First-principles data

PBEsol+D3(BJ) gives a 2D sheet of MgTe in R-3m, #166 (1L) an ionization potential of 6.1 eV.
DD-RSH-CAM predicts that a neutral O interstitial in LiCa2TcH6 in Fm-3m (40-atom cell) has a computed widest gap near the Fermi level of 3.896 eV and a computed gap between filled and empty levels of 3.896 eV.
HSE12s predicts that Li2Se2Sr in P-3m1, #164 has a computed band gap of 3.8 eV.
HSE06 gives Lu5Sn3 in P63/mcm a density of states within about 0.4 eV of the Fermi level of 0.397 states/eV per atom.
r²SCAN predicts that a (110) thin film of CoLaP2Pd (~8 Å thick ({100} of the parent tetragonal lattice), outermost Co replaced by Ru) has a work function of 4.0 eV.
HSE06+D3 predicts that a 2D sheet of ordered MgBr0.5I1.5 in Pm, #6 (2 monolayers) has an ionization potential of 7.0 eV.
SG4 gives the (110) facet of Al2Pd8Sb in C2/m, #12 (film thickness 11.6 Å) (remark: doubtful: it includes the strain energy of another functional's geometry) a surface energy of 1.7 J/m2.
LDA predicts that a 2D sheet of Cl2N2S3 has a computed widest gap near the Fermi level of 1.622 eV and a computed gap between filled and empty levels of 1.622 eV.